{"formula": "MnTaMoO6", "sg": "No. 102", "xc": "r2SCAN+U", "one-dimensional r.m.s. amplitude of vibration of manganese atoms at 298 K [angstrom]": 0.077, "one-dimensional r.m.s. amplitude of vibration of tantalum atoms at 298 K [angstrom]": 0.069, "one-dimensional r.m.s. amplitude of vibration of molybdenum atoms at 298 K [angstrom]": 0.063, "one-dimensional r.m.s. amplitude of vibration of oxygen atoms at 298 K [angstrom]": 0.078}
{"formula": "CuIn5S8", "sg": "No. 216", "xc": "DFT-r2SCAN", "one-dimensional r.m.s. amplitude of vibration of copper atoms at 298 K [angstrom]": 0.130, "one-dimensional r.m.s. amplitude of vibration of indium atoms at 298 K [angstrom]": 0.103, "one-dimensional r.m.s. amplitude of vibration of sulfur atoms at 298 K [angstrom]": 0.095}